DFT results

Calculations on P63/mmc Ti2GaN(0001) on 4H SiC(10-10) with r2SCAN+rVV10 (remark: this method failed a lab check: work of separation) yield a work per unit area to separate the interface into two free surfaces of 4.66 J/m².
Calculations on rhombohedral PtTe (0001) deposited on trigonal MgI2 (0001) with r2SCAN+rVV10 (remark: this method failed a lab check: work of separation) yield a work per unit area to separate the interface into two free surfaces of 0.290 J/m².
Calculations on Im-3m Cr(110) on R-3m B6P(10-11) with r2SCAN+rVV10 yield a shortest nearest-neighbor distance across the interface of 2.28 Å and an interface dipole (ID) of -1.00 eV.
Calculations on Pt(001) on Sc2O3(110) (bixbyite structure) with r2SCAN+rVV10 (remark: this method failed a lab check: a work of adhesion's change between two substrates) yield a reversible work per unit area to separate the interface into two free surfaces of 1.50 J/m², a metal–substrate work of adhesion Wa (not exceeding 2σ_metal) of 1.50 J/m² and a wetting angle θ of 113 degrees.
With r2SCAN+rVV10 with HSE06 band edges, we obtain for Pd (001) bonded to rock salt-type KBr (110) an n-type Schottky barrier height of 2.35 eV.
Calculations on the cubic Sc2O3 (110)/cubic Lu2O3 (110) heterointerface with r2SCAN+rVV10 with HSE06 band edges yield a valence-band edge of the film above that of the substrate of 0.0486 eV and a conduction-band edge of the film above that of the substrate of 0.0181 eV.
With r2SCAN+rVV10, we obtain for fcc Au (111) deposited on trigonal La2O3 (0001) (remark: this method failed a lab check: work of separation) a work per unit area to separate the interface into two free surfaces of 0.803 J/m².
With HSE06+SOC, we obtain for the Ga0.625In0.375N–Ga0.875In0.125N heterointerface on a (10−10) Ga0.625In0.375N substrate a conduction-band edge of the second layer above that of the first layer of 0.402 eV, a theoretical Eg(first layer) of 1.88 eV and a theoretical Eg(second layer) of 2.26 eV.
Calculations on Fd-3m La2Zr2O7(110) on R-3m RbLaO2(10-14) with r2SCAN+rVV10 yield a work per unit area to separate the interface into two free surfaces of 1.02 J/m², a shortest nearest-neighbor distance across the interface of 2.04 Å and an interface dipole (ID) of 1.33 eV.
With r2SCAN+rVV10, we obtain for cubic LaS (100) deposited on L21 Co2FeAl (100) a work per unit area to separate the interface into two free surfaces of 1.63 J/m², a shortest nearest-neighbor distance across the interface of 3.01 Å and a work function of the film minus that of the substrate of -2.05 eV.
With r2SCAN+rVV10, we obtain for cubic ZnSe (110) deposited on cubic CeO2 (110) a work per unit area to separate the interface into two free surfaces of 1.11 J/m², a shortest nearest-neighbor distance across the interface of 1.96 Å and an interface dipole (ID) of 2.37 eV.
Calculations on the tetragonal NiF2 (100)/tetragonal ZnF2 (100) heterointerface with r2SCAN+rVV10 with HSE06 band edges yield a valence-band edge of the film above that of the substrate of 1.28 eV and a conduction-band edge of the film above that of the substrate of 1.11 eV.